Simulation summary

SiHCl2 adsorbed on Ni/Si-terminated NiSi(111) precovered with 0.6 iPr-dad per nm², 1.54 nm² cell, iPr-dad: 1,4-diisopropyl-1,4-diazabutadiene
functional: rev-vdW-DF2
d_min(Si_ads-Si_surf): 2.34 Å
longest Cl–Si bond in the adsorbed species: 2.10 Å
intra-adsorbate Si–H bond length: 1.49 Å

atomic Si adsorbed on Si-terminated Mo3Si(110) precovered with 5.9 O per nm², 1.35 nm² surface supercell
functional: rev-vdW-DF2
d_min(Si_ads-Si_surf): 2.36 Å
smallest bond length between Si of the adsorbate and Mo of the surface: 2.50 Å

SiClOCH3/ZrSi2(021) (c < a < b setting, Si-terminated)
functional: rev-vdW-DF2
d_min(Si_ads-Si_surf): 2.38 Å
smallest bond length between Si of the adsorbate and Zr of the surface: 3.33 Å
intra-adsorbate C–H bond length: 1.10 Å
intra-adsorbate C–O bond length: 1.43 Å
intra-adsorbate O–Si bond length: 1.65 Å
intra-adsorbate Si–Cl bond length: 2.11 Å